Within LAK on r2SCAN geometries, an O atom (bonded to 2 In and 2 Ga; 3.19 Å from the defect) at an O vacancy (charge +2; the missing O was bonded to 2 In and 2 Zn; nearest metals Zn at 2.3 Å, Zn at 3.1 Å, In at 3.1 Å and In at 3.2 Å) in a-InGaZnO4 (low density, 5.24 g/cc) (remark: such values missed their lab check; a learned potential made the glass) is found to have a ¹⁷O quadrupole coupling constant (C_Q) of 2.43 MHz.

Within HSE06 on r2SCAN geometries, an O atom (bonded to 3 Ga; 2.41 Å from the defect) at interstitial H (charge -1; as H on metal; nearest metals Ga at 1.6 Å, Ga at 2.0 Å, Ga at 2.7 Å, Ga at 2.8 Å and Ga at 3.2 Å) in amorphous Ga2O3 (remark: such values missed their lab check; a learned potential made the glass; usually not the lowest form at this charge) is found to have a ¹⁷O quadrupole coupling constant (C_Q) of 5.78 MHz.

Within r2SCAN, an O atom (bonded to 1 Ga and 2 Zn; 3.83 Å from the defect) at an O vacancy holding two H (charge +2; as one H on metal and a hydroxyl; the missing O was bonded to 2 Ga and 1 Zn; nearest metals Ga at 1.4 Å, Zn at 1.9 Å, Ga at 2.3 Å, Zn at 3.6 Å and Zn at 3.6 Å) in amorphous ternary oxide containing gallium and zinc in a mole ratio of 1 to 5 (remark: such values missed their lab check; a learned potential made the glass; includes a lasting rearrangement of the glass) is found to have a ¹⁷O quadrupole coupling constant (C_Q) of 5.09 MHz and a quadrupolar asymmetry parameter ηQ of 0.24.

Within r2SCAN, an O atom (neighbours Zn at 1.87 Å (which has 4 O), Zn at 1.91 Å (4 O), In at 2.03 Å (5 O); 3.4 Å from the defect) at an O vacancy holding one H (charge -1; as H on metal; the missing O was bonded to 2 In and 2 Zn; nearest metals Zn at 2.0 Å, In at 2.1 Å, In at 2.3 Å, Zn at 2.4 Å and Ga at 2.7 Å) in amorphous In-Ga-Zn oxide (In:Ga:Zn = 2:1:2) (remark: such values missed their lab check; a learned potential made the glass; it may ionize in a larger cell; metals trap two of the electrons, and in HSE06 such forms are almost never as stable as charge +1) is found to have a ¹⁷O quadrupole coupling constant (C_Q) of 3.95 MHz and a quadrupolar asymmetry parameter ηQ of 0.57.

Within HSE06 on r2SCAN geometries, an O atom (bonded to 1 In and 2 Ga; 3.81 Å from the defect) at interstitial H (charge +1; as a hydroxyl; nearest metals Ga at 2.4 Å, In at 2.5 Å, Ga at 2.5 Å, Zn at 2.6 Å and Ga at 2.9 Å) in amorphous In-Ga-Zn oxide (In:Ga:Zn = 2:2:1) (remark: such values missed their lab check; a learned potential made the glass) is found to have a ¹⁷O quadrupole coupling constant (C_Q) of 4.36 MHz.

Within r2SCAN with semicore states, an O atom (bonded to 3 In at 2.06 to 2.11 Å) (the higher in coupling of 2 such) in amorphous In-Ga-Zn oxide (In:Ga:Zn = 10:1:1) (defect-free, quenched sample 1) (remark: such values missed their lab check; a learned potential made the glass) is found to have a ¹⁷O quadrupole coupling constant (C_Q) of 5.98 MHz.

Within LAK on r2SCAN geometries, an O atom (bonded to 1 In and 2 Ga at 1.80 to 2.13 Å) in amorphous In-Ga oxide (In:Ga = 1:2) (defect-free, quenched sample 2) (remark: such values missed their lab check; a learned potential made the glass) is found to have a ¹⁷O quadrupole coupling constant (C_Q) of 5.51 MHz.

Within HSE06 on r2SCAN geometries, an O atom (bonded to 1 In, 1 Ga and 2 Zn at 1.95 to 2.10 Å) in amorphous InGaZnO_x (In/Ga/Zn molar ratio 1/2/1) (quenched structure 2, no defects) (remark: such values missed their lab check; a learned potential made the glass) is found to have a ¹⁷O quadrupole coupling constant (C_Q) of 4.09 MHz.

Within LAK on r2SCAN geometries, an O atom (bonded to 3 In and 1 Ga; 2.80 Å from the defect) at interstitial H (charge -1; as H on metal; nearest metals Zn at 1.7 Å, In at 1.9 Å, In at 3.0 Å, In at 3.3 Å and Ga at 3.4 Å) in amorphous InGaZnO_x (In/Ga/Zn molar ratio 3/1/1) (remark: such values missed their lab check; a learned potential made the glass; usually not the lowest form at this charge) is found to have a ¹⁷O quadrupole coupling constant (C_Q) of 2.52 MHz.

An O atom (bonded to 1 Ga and 3 Zn; 3.64 Å from the defect) at an O vacancy (charge +2; the missing O was bonded to 2 In and 1 Ga; nearest metals In at 2.3 Å, In at 2.4 Å, Ga at 2.6 Å, Zn at 3.4 Å and Ga at 3.5 Å) in amorphous InGaZnO_x (In/Ga/Zn molar ratio 3/1/2) was studied in LAK on r2SCAN geometries (remark: such values missed their lab check; a learned potential made the glass), where its ¹⁷O quadrupole coupling constant (C_Q) equals 0.85 MHz.

An O atom (bonded to 1 In, 1 Ga and 1 Zn; 3.31 Å from the defect) at an O vacancy holding one H (charge +1; as H on metal; the missing O was bonded to 1 Ga and 2 Zn; nearest metals Zn at 1.7 Å, Zn at 1.8 Å, Ga at 2.6 Å, Zn at 3.1 Å and Ga at 3.2 Å) in amorphous InGaZnO_x (In/Ga/Zn molar ratio 1/1/2) was studied in HSE06 on r2SCAN geometries (remark: such values missed their lab check; a learned potential made the glass), where its ¹⁷O quadrupole coupling constant (C_Q) equals 6.22 MHz.

An O atom (bonded to 1 In and 2 Ga at 1.85 to 2.14 Å) in amorphous InGaZnO_x (In/Ga/Zn molar ratio 4/2/3) (quenched structure 6, no defects) was studied in r2SCAN (remark: such values missed their lab check; a learned potential made the glass), where its ¹⁷O quadrupole coupling constant (C_Q) equals 4.84 MHz and its quadrupolar asymmetry parameter ηQ equals 0.58.

Within LAK on r2SCAN geometries, an O atom (bonded to 2 In, 1 Ga and 1 Zn; 3.74 Å from the defect) at an O vacancy holding one H (charge +1; as H on metal; the missing O was bonded to 3 In and 1 Zn; nearest metals Zn at 1.8 Å, In at 2.2 Å, In at 2.3 Å, In at 2.5 Å and In at 3.6 Å) in amorphous InGaZnO_x (In/Ga/Zn molar ratio 5/1/3) (remark: such values missed their lab check; a learned potential made the glass) is found to have a ¹⁷O quadrupole coupling constant (C_Q) of -1.25 MHz.

Within HSE06 on r2SCAN geometries, an O atom (bonded to 3 In and 1 Zn; 2.86 Å from the defect) at interstitial H (charge -1; as H on metal; nearest metals In at 1.9 Å, In at 2.1 Å, In at 2.9 Å, In at 3.0 Å and Zn at 3.4 Å) in amorphous In-Ga-Zn oxide (In:Ga:Zn = 4:1:1) (remark: such values missed their lab check; a learned potential made the glass; usually not the lowest form at this charge) is found to have a ¹⁷O quadrupole coupling constant (C_Q) of 2.64 MHz.

Within r2SCAN, an O atom (bonded to 2 Ga and 1 Zn; 2.28 Å from the defect) at an O vacancy (charge +2; the missing O was bonded to 2 Ga and 2 Zn; nearest metals Ga at 2.1 Å, Zn at 2.4 Å, Zn at 2.8 Å, Ga at 3.0 Å and Zn at 3.4 Å) in amorphous ternary oxide containing gallium and zinc in a mole ratio of 1 to 2 (remark: such values missed their lab check; a learned potential made the glass; includes a lasting rearrangement of the glass) is found to have a ¹⁷O quadrupole coupling constant (C_Q) of 5.61 MHz and a quadrupolar asymmetry parameter ηQ of 0.64.

Within LAK on r2SCAN geometries, an O atom (bonded to 1 Ga and 2 Zn; 3.48 Å from the defect) at interstitial H (charge +1; as a hydroxyl; nearest metals Zn at 2.4 Å, Ga at 2.5 Å, In at 2.7 Å, Zn at 2.8 Å and Ga at 3.1 Å) in amorphous InGaZnO_x (In/Ga/Zn molar ratio 2/1/1) (remark: such values missed their lab check; a learned potential made the glass) is found to have a ¹⁷O quadrupole coupling constant (C_Q) of 4.13 MHz.

An O atom (bonded to 2 Ga and 1 Zn at 1.79 to 1.96 Å) in amorphous InGaZnO_x (In/Ga/Zn molar ratio 1/3/6) (quenched structure 1, no defects) was studied in HSE06 on r2SCAN geometries (remark: such values missed their lab check; a learned potential made the glass), where its ¹⁷O quadrupole coupling constant (C_Q) equals 5.08 MHz.

Within LAK on r2SCAN geometries, an O atom (bonded to 2 Ga and 1 Zn; 3.57 Å from the defect) at interstitial H (charge -1; as a hydroxyl; nearest metals Ga at 2.4 Å, Ga at 2.4 Å, Ga at 2.4 Å, Ga at 2.5 Å and Ga at 2.8 Å) in amorphous In-Ga-Zn oxide (In:Ga:Zn = 1:4:1) (remark: such values missed their lab check; a learned potential made the glass; it may ionize in a larger cell; metals trap two of the electrons, and in HSE06 such forms are almost never as stable as charge +1) is found to have a ¹⁷O quadrupole coupling constant (C_Q) of 4.49 MHz.

An O atom (neighbours In at 2.04 Å (which has 4 O), Zn at 2.13 Å (5 O), Zn at 2.14 Å (5 O), Zn at 2.15 Å (4 O); 2.78 Å from the defect) at an O vacancy holding one H (charge +1; as H on metal; the missing O was bonded to 1 In and 3 Zn; nearest metals In at 1.9 Å, Zn at 2.0 Å, Zn at 2.0 Å, Zn at 2.3 Å and Zn at 3.4 Å) in amorphous In-Zn oxide (In:Zn = 1:3) was studied in r2SCAN (remark: such values missed their lab check; a learned potential made the glass; includes a lasting rearrangement of the glass), where its ¹⁷O quadrupole coupling constant (C_Q) equals 3.07 MHz and its quadrupolar asymmetry parameter ηQ equals 0.74.

An O atom (bonded to 1 In, 1 Ga and 1 Zn; to 2 In, 1 Ga and 1 Zn without the defect; 2.18 Å from the defect) at interstitial H (charge -1; as a hydroxyl; nearest metals Zn at 2.4 Å, In at 2.6 Å, In at 2.8 Å, In at 2.9 Å and In at 3.1 Å) in amorphous InGaZnO_x (In/Ga/Zn molar ratio 5/1/6) was studied in LAK on r2SCAN geometries (remark: such values missed their lab check; a learned potential made the glass; metals trap two of the electrons, and in HSE06 such forms are almost never as stable as charge +1; includes a lasting rearrangement of the glass), where its ¹⁷O quadrupole coupling constant (C_Q) equals -1.92 MHz.

An O atom (bonded to 2 In and 1 Ga; 3.96 Å from the defect) at interstitial H (charge -1; as H on metal; nearest metals In at 1.7 Å, Zn at 2.8 Å, In at 3.1 Å, Ga at 3.2 Å and Ga at 3.2 Å) in amorphous InGaZnO_x (In/Ga/Zn molar ratio 3/2/1) was studied in r2SCAN (remark: such values missed their lab check; a learned potential made the glass; usually not the lowest form at this charge), where its ¹⁷O quadrupole coupling constant (C_Q) equals 4.11 MHz and its quadrupolar asymmetry parameter ηQ equals 0.35.

Within LAK on r2SCAN geometries, an O atom (bonded to 3 In and 1 Zn; 3.66 Å from the defect) at interstitial H (charge -1; as H on metal; nearest metals Zn at 1.6 Å, In at 1.9 Å, In at 2.9 Å, Zn at 3.1 Å and In at 3.5 Å) in amorphous ternary oxide containing indium and zinc in a mole ratio of 5 to 1 (remark: such values missed their lab check; a learned potential made the glass; usually not the lowest form at this charge) is found to have a ¹⁷O quadrupole coupling constant (C_Q) of 3.63 MHz.

An O atom (bonded to 1 In and 2 Ga; 2.96 Å from the defect) at interstitial H (charge -1; as H on metal; nearest metals In at 1.8 Å, In at 1.9 Å, Ga at 3.1 Å, In at 3.2 Å and In at 3.4 Å) in amorphous ternary oxide containing indium and gallium in a mole ratio of 3 to 1 was studied in LAK on r2SCAN geometries (remark: such values missed their lab check; a learned potential made the glass; usually not the lowest form at this charge; includes a lasting rearrangement of the glass), where its ¹⁷O quadrupole coupling constant (C_Q) equals 5.40 MHz.